crystal & symmetry & case & theory & remark & result \\
\hline
CCHCH2CHCCH2CH2CHO on Ru(0001) & - & - & rev-vdW-DF2 & - & shortest bond from adsorbate C to surface Ru 2.01 Å; shortest bond from adsorbate H to surface Ru 1.87 Å; shortest bond from adsorbate O to surface Ru 2.06 Å; longest C-C bond length within the adsorbate 1.53 Å; longest C-H bond length within the adsorbate 1.21 Å; C-O bond length within the adsorbate 1.33 Å \\
anation of [SiF5(H2O)]⁻ by F⁻ to [SiF6]²⁻ in aqueous media (leaving group H2O) & - & - & ωB97M-V/C-PCM//B3LYP-D4 with no outer waters & the same calculation in ωB97M-V/SMD missed its lab check & log10 of the binding constant at 25 °C 15.2 \\
the reactant complex of the gas-phase ligand exchange Ni(tmeda)Cl2 + BH3 → NiH(tmeda)Cl + BH2Cl & - & triplet; tmeda: tetramethylethylenediamine & PBE0-D3(BJ)//ωB97X-D3(BJ) & not checked against measurements & enthalpy at 298 K relative to the separated reactants -71.5 kJ/mol \\
w-AlN:Sc with Sc at 33.3% of cation sites & - & (0001) film at -2% biaxial strain, one quasi-random Al32Sc16N48 cell, single domain & r2SCAN+rVV10 & not checked against measurements & piezoelectric constant e33 1.81 C/m²; piezoelectric constant e31 -0.78 C/m²; piezoelectric constant e15 -0.40 C/m²; piezoelectric constant e31,f of a clamped film -1.72 C/m² \\
bare monoclinic HfO2(001) & - & O atom (bonded to H and C, and to Hf of the surface; donating an H bond to O) of intact adsorbed acetylacetone (enol), coverage 0.95 per nm² & HSE06 ΔSCF on r2SCAN+rVV10 geometries & not checked against measurements; the surface is metastable, as it has a lower form; at best metastable, as a reacted form is lower; a bond of the surface opens & core-level O 1s binding-energy shift (relative to O bonded to H and C in gaseous Hacac) -0.18 eV \\
gas-phase dissociative ionization e⁻ + SnMeF2 → SnMeF + F⁺ + 2 e⁻ & - & - & CCSD(T)//ωB97X-D3(BJ) & not checked against measurements & thermochemical threshold energy at 0 K 20.88 eV \\
alpha-aluminum(III) oxide & R-3c, #167 & copper interstitial, in its lowest form at each charge & hybrid DFT (HSE06) & the supercell may bias an open shell's anisotropy; not checked against measurements & transition level above the valence band top at a hydrostatic volume change of -1.5% (+2/+1) 2.791 eV; transition level above the valence band top at a hydrostatic volume change of +1.5% (+2/+1) 2.848 eV; transition level above the valence band top at -2% biaxial strain in the (001) plane (+2/+1) 2.791 eV; transition level above the valence band top at +2% biaxial strain in the (001) plane (+2/+1) 2.612 eV; transition level above the valence band top at -1% strain under uniaxial stress along [100] in the most favourable orientation (+2/+1) 2.835 eV; transition level above the valence band top at +1% strain under uniaxial stress along [100] in the most favourable orientation (+2/+1) 2.813 eV \\
SiO2(101) (α-cristobalite, 4.9 single silanols/nm²) & - & band of the O-H stretch of hydrogen-bonded OH bonded to Si (the higher in wavenumber of 2 such; one mode per cell) at the reacting site after the step O-SiH2I* + H2O → O-SiH2(OH)* + HI (earlier: SiH2I2 binds at O-H and loses I as HI), 1.6 nm² cell & rev-vdW-DF2 & the product may have lower forms & mean length of the stretching bonds 0.985 Å \\
bare tungsten(110) & - & reaction MoCl5 → MoCl4* + Cl* at a full inhibitor layer of pentanenitrile (bound by BuCN → C5H8N* + ½ H2; 2.7 per nm²), 1.48 nm² cell, gas at 10 Pa & transition-state theory on optB88-vdW//r2SCAN+rVV10 & not checked against measurements; an unconfirmed saddle; the inhibitors move aside, over an unknown barrier; the product can fall back, so it assumes a further step that takes 1 s; with estimated vibrations & log10 of the net rate per site in s⁻¹, ignoring competing reactions (250 °C) -0.5; log10 of the net rate per site in s⁻¹, ignoring competing reactions (400 °C) -2.3; log10 of the net rate per site in s⁻¹, ignoring competing reactions (550 °C) -4.3 \\
amorphous In-Ga oxide (In:Ga = 2:1) & - & O atom (bonded to 3 In; 3.91 Å from the defect) at interstitial H (charge -1; as H on metal; nearest metals In at 1.8 Å, In at 2.2 Å, In at 2.5 Å, In at 3.0 Å and In at 3.2 Å) & DFT (r2SCAN) & not checked against measurements; a learned potential made the glass; usually not the lowest form at this charge; includes a lasting rearrangement of the glass; without the cell's charged background, about 0.2 eV higher per unit of positive charge; with the core hole its sign may differ & initial-state O 1s binding-energy shift (relative to its element's mean in the defect-free film) 0.10 eV; initial-state O 1s binding-energy shift (relative to the same atom without the defect) -0.20 eV \\
reaction 4 RhSi(s) + Rh(CH2CHCH2)(CO)2(g) → Rh5Si3(s) + SiO2(s) + 15/4 C(s) + 5/4 CH4(g) & - & - & rev-vdW-DF2 & this method missed its lab check, putting depositions too far uphill & electronic reaction energy -7.30 eV; reaction free energy with each gas at 1 bar (200 °C) -6.84 eV; reaction free energy with each gas at 1 bar (300 °C) -6.76 eV; reaction free energy with each gas at 1 bar (400 °C) -6.67 eV \\
m-phase HfO2 (P21/c) with a tellurium content of 6.25% of all cations & - & stress-free, one quasi-random Hf30Te2O64 cell & hybrid DFT (HSE06) & not checked against measurements & shortest edge of the pseudocubic cell 5.148 Å; middle edge of the pseudocubic cell 5.180 Å; longest edge of the pseudocubic cell 5.330 Å \\
the aqueous cleavage of the Al-N bond of Al(OH)2(H2O)-NHAl(OH)2(H2O) (a cluster model of AlN) by two HF & - & 3 further explicit waters, etchant at 1 mol/L, its parts already together, a path on which the metal first binds the new group & PBE0-D3(BJ)/SMD//B3LYP-D4 & this method missed its lab check; includes the metal's uptake of water; the metal may hold too few waters; forms with a further bridge, which can be much lower, were left out & Gibbs energy of the reactant complex relative to the separated reactants (25 °C) -25.1 kJ/mol; Gibbs energy of the first transition state relative to the separated reactants (Al-F forms and H transfer, 25 °C) 4.3 kJ/mol; Gibbs energy of the first intermediate relative to the separated reactants (with the bond whole and a new group other than water on the metal, 25 °C) -53.9 kJ/mol; Gibbs energy of the second transition state relative to the separated reactants (Al-F forms, 25 °C) -18.2 kJ/mol; Gibbs energy of the second intermediate relative to the separated reactants (with the bond whole and a new group other than water on the metal, 25 °C) -84.6 kJ/mol; Gibbs energy of the product complex relative to the separated reactants (25 °C) -117.5 kJ/mol \\
zinc-blende Ge0.5Si0.5 & - & ruthenium on the silicon site, ordered model, neutral, 1e20 defects/cm³ & HSE06 (partly with r2SCAN force constants) + T-matrix and Boltzmann transport & the same calculation in r2SCAN missed its lab check; from a small supercell, whose images affect the defect strongly; the real, disordered material conducts heat much less well & mean phonon-defect scattering rate (0.5 THz) 0.014 ns⁻¹; mean phonon-defect scattering rate (1 THz) 0.29 ns⁻¹; mean phonon-defect scattering rate (1.5 THz) 2.6 ns⁻¹; mean phonon-defect scattering rate (2 THz) 50 ns⁻¹; mean phonon-defect scattering rate (3 THz) 71 ns⁻¹; mean phonon-defect scattering rate (4 THz) 58 ns⁻¹ \\
H atom adsorbed on the Ni(111) surface & - & - & r2SCAN+rVV10//rev-vdW-DF2 & the same calculation in rev-vdW-DF2 missed its lab check & formation energy (against H2(g)) -0.60 eV \\
layer of atomic F on the Si-terminated CoSi2(111) surface & - & 4.0 F atoms/nm² & rev-vdW-DF2 & this method missed its lab check on pure metals; the thin clean slab is slightly more stable with its upper planes slid & mean adsorption energy per F atom (F taken from gaseous HF minus ½ H2, negative if exothermic) -1.20 eV \\